Compound & Space group & System & Theory & Remark & Result \\
\hline
ZnSe & - & B at the Se position, charge state -1, 2 unpaired electrons, free-carrier scattering neglected, defect concentration 1 × 10²⁰ cm⁻³ & PBEsol (partly with r2SCAN force constants) + T-matrix and Boltzmann transport & the same calculation in r2SCAN missed its lab check on dopants that give free carriers; the defect's scattering is probably a little low; leaves out scattering by the defect's spin or reorientation; from a small supercell, whose images affect the defect strongly & lattice thermal conductivity κ$_L$ at 300 K including only the force-constant perturbation of the defect 14.1 W m-1 K-1 \\
PtAl2 & Fm-3m & interstitial N, having pushed one Pt off its site & PBEsol + defect scattering theory & not checked against measurements; less reliable, as a host atom has left its site & Δρ$_0$/c in the dilute limit 18.2 μΩ cm per at.% \\
RhAl & Pm-3m & randomly placed Cl atoms on Rh sites, mean over directions with stationary atoms, defect-to-lattice-site ratio 11.8:100, or 24% of the rhodium positions & PBEsol + Kubo-Greenwood & the lattice partly rebuilt itself on relaxing; a cell changed shape, which a film might not allow; not fully relaxed & ρ$_{res}$ 269 uOhm cm; residual resistivity per unit defect concentration 23 μΩ cm per % of sites \\
amorphous In-Zn oxide (In:Zn = 1:3) & - & O atom (bonded to 3 Zn; to 4 Zn without the defect; 1.65 Å from the defect) at interstitial H (charge +1; as a hydroxyl; nearest metals Zn at 2.4 Å, Zn at 2.5 Å, In at 2.6 Å, In at 2.9 Å and Zn at 2.9 Å) & LAK on r2SCAN geometries & such values missed their lab check; a learned potential made the glass; includes a lasting rearrangement of the glass & NQCC C_Q for ¹⁷O 3.49 MHz \\
bare Ta(110) slab & - & Mo atom (in C5MoO5; bonded to 5 C, and to 2 Ta of the surface) of the adsorbed product of the step Mo(CO)6 → Mo(CO)5* + CO*, adsorption density 0.81 nm⁻² & RPBE ΔSCF on r2SCAN+rVV10 geometries & not checked against measurements; the product may have lower forms; less sure for a transition metal in a compound & Mo 3d5/2 core-level shift vs. Mo bonded to 6 C in gaseous molybdenum hexacarbonyl (adsorbate-free surface work function added) -2.20 eV \\
metathesis reaction Pt(CH$_3$)$_2$F$_4$ + Al(CH$_3$)$_3$ → Pt(CH$_3$)$_3$F$_3$ + Al(CH$_3$)$_2$F in the gas phase & - & - & transition-state theory with Eckart tunneling on PBE0-D3(BJ)//ωB97X-D3(BJ) & not checked against measurements; the pair may be trapped as a complex & log10 of the bimolecular rate constant in cm³/(molecule·s) at 100 °C (high-pressure limit) -21.6; log10 of the bimolecular rate constant in cm³/(molecule·s) at 200 °C (high-pressure limit) -20.4; log10 of the bimolecular rate constant in cm³/(molecule·s) at 300 °C (high-pressure limit) -19.6; log10 of the bimolecular rate constant in cm³/(molecule·s) at 400 °C (high-pressure limit) -19.0 \\
Si$_2$N$_2$O/Si(001) & - & N atom (bonded to 4 Si at 1.79 to 1.93 Å; 4.4 Å from the defect's centre; 0.6 Å into the amorphous Si2N2O from the interface) at an N vacancy (charge +1; 3.2 Å into the amorphous Si2N2O from the interface) in a stack & PBEsol ΔSCF on HSE06 geometries & atoms' shifts narrowly missed their lab check; one small model of the interface & N 1s core-level shift with respect to the mean binding energy in the interior of a-Si$_2$N$_2$O without the defect 1.29 eV; N 1s initial-state shift with respect to the average binding energy in the interior of the amorphous Si$_2$N$_2$O without the defect 1.79 eV; final-state shift ΔE$_{FS}$(N 1s) vs. the mean line inside a-Si$_2$N$_2$O without the defect -0.50 eV \\
F-terminated Si(100)-(2×1) (one F per dimer atom) & - & etch step (*Si)2(*SiF)SiF + F2(g) → (*Si)2SiF2 + *SiF2 (F2 breaking the Si-Si dimer bond; doped with P; P in place of a subsurface Si, two bonds from the site), cell area 1.18 nm² & r2SCAN+rVV10 & not checked against measurements; a state is metallic, and so sensitive to the k-mesh; for very heavy doping, and the dopant's effect is uncertain by about 0.1 eV & energy of reaction (infinitely separated reactants to product) -8.40 eV \\
amorphous Ga-Zn oxide (Ga:Zn = 1:1) & - & O atom (bonded to 2 Ga and 1 Zn; 3.14 Å from the defect) at an O vacancy holding one H (charge -1; as H on metal; the missing O was bonded to 2 Ga and 1 Zn; nearest metals Ga at 1.2 Å, Ga at 1.8 Å, Zn at 2.1 Å, Ga at 3.4 Å and Ga at 3.7 Å) & LAK on r2SCAN geometries & such values missed their lab check; a learned potential made the glass; metals trap two of the electrons & NQCC C_Q for ¹⁷O 5.86 MHz \\
reaction Ru(dmbd)(CO)3* → Ru(dmbd)(CO)2* + CO* on Al-terminated RuAl(100) precovered with 1.2 dmbd per nm² & - & 1.61 nm² cell, dmbd: 2,3-dimethylbutadiene & r2SCAN+rVV10//rev-vdW-DF2 & the same calculation in rev-vdW-DF2 missed its lab check on clean surfaces' barriers; the barrier may be far too high, as the path may not begin at the reactant's lowest pose; the saddle has no imaginary mode on a rigid slab; any barrier to entering the layer is left out & transition-state energy referenced to the vapour-phase reactant -0.35 eV \\
cubic diamond (C) & - & pair made of a substitutional Ge dopant and a substitutional N dopant, most stable geometry for each charge state & HSE06 hybrid DFT & - & lowest principal value of the elastic dipole tensor for q = -1, E$_F$ = E$_{VBM}$ (positive = expansive) 16.1 eV; median eigenvalue of P$_{ij}$ for q = -1 and E$_F$ = E$_v$ (positive = lattice expansion) 31.8 eV; largest elastic dipole eigenvalue at charge -1, Fermi energy at the valence-band maximum (positive if the lattice expands) 64.6 eV \\
elementary step WCl$_5$(ads) + H(ads) → WCl$_4$(ads) + HCl(ads) on tetragonal WSi$_2$(112) (Si termination) precovered with 7.2 H nm⁻² & - & supercell area of 1.24 nm² & harmonic transition-state theory on rev-vdW-DF2 & this method missed its lab check on clean surfaces' barriers; the layer rearranges into a higher form than its reference, and a lower one may exist; the barrier may be too low, as DFT didn't follow the whole path; DFT didn't follow the whole path; may be too fast, as any rise to the separated fragments isn't counted & log10(k$_f$/s⁻¹) at 200 °C, per site at unit coverages -1.0; log10(k$_f$/s⁻¹) at 300 °C, per site at unit coverages 1.5; log10(k$_f$/s⁻¹) at 400 °C, per site at unit coverages 3.2 \\
SiH$_2$IN(CH$_3$)$_2$ + HI → SiHI$_2$N(CH$_3$)$_2$ + H$_2$ (gas-phase protonolysis) & - & - & transition-state theory with Eckart tunneling on r2SCAN-D4//ωB97X-D3(BJ) & the same calculation in ωB97M-V missed its lab check on rates & log10 of the bimolecular rate constant in cm³/(molecule·s) at 100 °C (high-pressure limit) -29.1; log10 of the bimolecular rate constant in cm³/(molecule·s) at 200 °C (high-pressure limit) -25.7; log10 of the bimolecular rate constant in cm³/(molecule·s) at 300 °C (high-pressure limit) -23.4; log10 of the bimolecular rate constant in cm³/(molecule·s) at 400 °C (high-pressure limit) -21.8 \\
amorphous In-Ga-Zn oxide (In:Ga:Zn = 1:2:1) & - & Ga atom (bonded to 4 O; 2.54 Å from the defect) at an O vacancy (charge +2; the missing O was bonded to 1 In, 1 Ga and 2 Zn; nearest metals Ga at 2.5 Å, In at 2.6 Å, Zn at 2.6 Å, Zn at 3.4 Å and Ga at 3.5 Å) & LAK on r2SCAN geometries & such values missed their lab check; a learned potential made the glass; the sign means little, as η is near 1 & C_Q(⁷¹Ga) 27.0 MHz \\
elementary step Ir(CH$_2$CH)(C$_2$H$_4$)(acac)* → Ir(CH$_2$CH)(C$_2$H$_4$)* + acac* over the Ir(100) slab & - & acac: acetylacetonate & optB88-vdW//rev-vdW-DF2 & the same calculation in rev-vdW-DF2 missed its lab check; the saddle has no imaginary mode on a rigid slab; the barrier may be too low, as DFT didn't follow the whole path & forward barrier E$_a$,fwd, referenced to the adsorbed reactant 0.67 eV \\
diffusion of the interstitial O along the coincidence interface of Al3Sc(111) with Si-terminated 3C-SiC(111) & - & coincidence-site match of 4:13 surface cells, θ = 13.9°, SiC strain 4.1%, 4.1% & DFT (PBEsol) & the same calculation in r2SCAN missed its lab check; an idealized interface & energy of the defect at the boundary minus that of the same defect in bulk Al$_3$Sc -1.33 eV \\
Al diffusion along the Σ7 (321)[-111] symmetric tilt grain boundary in bcc Mo & - & - & DFT (PBEsol) & the same calculation in r2SCAN missed its lab check & energy of the segregated solute minus that at its most stable site in bulk Mo -0.34 eV \\
elementary step Mo(HBr)NBr$_2$* → MoNBr$_2$* + HBr* on the Mo/N termination of β-Mo$_2$N(001) & - & - & RPBE//rev-vdW-DF2 & a bond is so stretched that an adsorbate may be little more than its pieces; the saddle has no imaginary mode on a rigid slab & forward barrier E$_a$,fwd, referenced to the adsorbed reactant 0.02 eV \\
amorphous oxide of In and Zn in the atomic ratio 1:2 & - & H atom (neighbours Zn at 1.66 Å (which has 4 O), Zn at 1.67 Å (3 O); nearest O at 2.50 and 2.58 Å) at an O vacancy holding one H (charge +1; as H on metal; the missing O was bonded to 5 Zn; nearest metals Zn at 1.9 Å, Zn at 2.0 Å, Zn at 2.1 Å, Zn at 2.4 Å and Zn at 2.5 Å) & HSE06 on r2SCAN geometries & such values missed their lab check, which had only other elements; a learned potential made the glass & ²H NMR quadrupolar coupling parameter C_Q 0.065 MHz; electric field gradient asymmetry parameter 0.41 \\
monoclinic HfO$_2$ & - & pair made of Lu at the Hf position and Nb at the Hf position, charge +1, spin 1/2, about C1 symmetry, nucleus: Hf with 7 O at 2.03 to 2.29 Å, 2.14 Å from the atom with the most spin & HSE06 hybrid DFT & the isotropic part lacks core polarization & hafnium-177 hyperfine interaction tensor eigenvalue closest to zero -16.8 MHz; intermediate-magnitude principal value of the ¹⁷⁷Hf hyperfine tensor -17.8 MHz; largest-magnitude principal value of the ¹⁷⁷Hf hyperfine tensor -19.8 MHz \\
gas-phase dissociative ionization e⁻ + Hf(OMe)4(thf) → Hf(OMe)4 + THF⁺ + 2 e⁻ & - & thf: tetrahydrofuran & ωB97M-V//ωB97X-D3(BJ) & not checked against measurements & thermochemical threshold at 0 K 9.81 eV \\
amorphous indium gallium zinc oxide with an atomic ratio of In:Ga:Zn = 2:1:2 & - & metal with a share of the trapped electrons at interstitial H (charge -1; with two electrons trapped on metals) & r2SCAN ΔSCF & not checked against measurements; a learned potential made the glass; some sites may ionize in a larger cell; most sites include a lasting rearrangement of the glass; most sites are probably less stable than at charge +1 & dispersion (1 s.d.) of gallium 2p core-level shifts among the 4 such sites occupied by gallium 0.26 eV \\
a single O adatom on Rh(100) & - & - & transition-state theory on PBEsol with r2SCAN+rVV10's prefactor & the same calculation in r2SCAN+rVV10 missed its lab check on barriers & hop frequency per pathway in the easiest direction at 25 °C 2.3e+08 s⁻¹; hop frequency per pathway in the easiest direction at 100 °C 1.5e+09 s⁻¹; hop frequency per pathway in the easiest direction at 250 °C 1.2e+10 s⁻¹; hop frequency per pathway in the easiest direction at 400 °C 3.9e+10 s⁻¹ \\
TaB$_2$ & P6/mmm & Ag at the B position & PBEsol on r2SCAN geometries & not checked against measurements & heat of solution of silver (references: bulk Ag and bulk B) 4.67 eV \\
hydroxylated monoclinic ZrO2(-111), with 4.5 bridging OH per nm² & - & surface Zr atom (bonded to 7 O, and to F of the adsorbate; 1.6 Å below the adsorbate-free surface's top heavy atom) beside intact adsorbed WF6, coverage 0.75 per nm² & PBEsol ΔSCF on r2SCAN+rVV10 geometries & its lab check passed, but had no case like this; its calibration, in a metal, may not carry over; a bond of the surface opens; less sure for a transition metal in a compound & Zr 3d5/2 core-level binding energy (CLBE, from the surface's pre-adsorption vacuum level, aligned to one measured peak) 186.22 eV \\
hydroxylated rutile SnO$_2$(110), 4.7 OH_t and 4.7 OH_b per nm² & - & C atom (in C2H3O2; bonded to 3 H and C) of the adsorbed product of the step OH* + AcOH → OAc* + H2O, adsorption density 0.78 nm⁻² & HSE06 ΔSCF on r2SCAN+rVV10 geometries & its lab check passed, but had no case like this; the product may have lower forms & C 1s core-level binding energy (CLBE, from the surface's pre-adsorption vacuum level, aligned to one measured peak) 290.31 eV \\
initially bare β-Si3N4(10-10), then modified (added HF: 0.8 per nm²) & - & recoil ejection of SiF from the surface, kick along the outward normal to the group SiF as a whole, which has 3 Si-N bonds to the surface and whose Si lies 1.58 Å below the highest atom, 1.32 nm² cell at 0 K, one trajectory after a recoil of 15.37 eV & r2SCAN molecular dynamics & - & change in SiF height from 0 to 96.31 fs 3.53 Å \\
rutile GeO$_2$ & P4$_2$/mnm & migration of the vanadium interstitial, path: the lowest for long-range travel along one line, charge +2 & DFT (PBEsol) & not checked against measurements & migration energy ΔE$_m$ 1.07 eV; migration volume ΔV$_m$ = ∂E$_m$/∂P 6.5 Å³ \\
wurtzite GaN & P63mc & P on N's site next to interstitial N, charge 0, Cs symmetry, atom: the defect's P, with 1 N and 4 Ga as neighbours & r2SCAN meta-GGA & - & maximum eigenvalue of the atom's 3×3 on-site Hessian block (all other atoms frozen) 44.8 eV/Å²; self-force constant along the middle principal axis with the rest of the lattice frozen 29.9 eV/Å²; on-site IFC (softest axis, other atoms fixed) 3.62 eV/Å² \\
the reaction cyclo[C(CHCH3)CHCHCHCH]* → cyclo[C(CHCH2)CHCHCHCH]* + H* on Ni/Si-terminated NiSi(010) (axes b < a < c) & - & - & r2SCAN+rVV10//rev-vdW-DF2 & the same calculation in rev-vdW-DF2 missed its lab check & forward barrier E$_a$,fwd, referenced to the adsorbed reactant 1.39 eV; transition-state energy referenced to the vapour-phase reactant -2.28 eV \\
MgO & - & pair made of Ga at the Mg position and N at the O position, charge -1, spin 1/2, about C4v symmetry, nucleus: Mg with 6 O at 2.02 to 2.11 Å, 4.24 Å from the atom with the most spin, mean of 4 alike & DD-PBE0 on HSE06 geometries & this charge is never the stable one; the isotropic part lacks core polarization & ²⁵Mg isotropic hyperfine coupling constant -5.88 MHz; ²⁵Mg axial hyperfine parameter b (A∥ = a + 2b) -0.28 MHz \\
first transition state for cleavage of the Si-N bond in the silicon nitride cluster model Si(OH)3-NHSi(OH)3 by aqueous H2F3⁻ & - & 3 further explicit waters, etchant at 1 mol/L, associative path; at this point: Si-F forms and H transfer & B3LYP-D4/C-PCM & - & d(Si–N) for the bond to the leaving group 1.830 Å; magnitude of the imaginary frequency ν‡ 156 cm-1; silicon–fluorine separation along the forming bond 2.377 Å; entering group–reaction centre–leaving group angle 175 deg \\